{"formula": "diamond cubic Si", "sg": "Fd-3m", "case": "Bi on Si's site next to interstitial N, charge +1, spin 1/2, about Cs symmetry, nucleus: Bi with 4 Si at 2.64 to 2.77 Å, part of the defect, 3.38 Å from the atom with the most spin", "xc": "DFT-HSE06", "remark": "sensitive to the k-mesh; the isotropic part lacks core polarization", "²⁰⁹Bi isotropic hyperfine parameter a [MHz]": 3542, "anisotropic ²⁰⁹Bi hyperfine constant b (A∥ = a + 2b) [MHz]": 65.7}
{"formula": "Ge (germanium)", "case": "Bi-vacancy complex (Va_Ge–Bi_Ge), at the measured lattice, charge 0, spin 1/2, about Cs symmetry, nucleus: Bi with 3 Ge at 2.76 to 2.77 Å, part of the defect, 3.28 Å from the atom with the most spin", "xc": "PBEsol on HSE06 geometries", "remark": "probably depends on the cell's size; sensitive to the k-mesh; rough, as it's sensitive to the k-mesh; the isotropic part lacks core polarization", "²⁰⁹Bi isotropic hyperfine parameter a [MHz]": -8.38, "anisotropic ²⁰⁹Bi hyperfine constant b (A∥ = a + 2b) [MHz]": 1.35}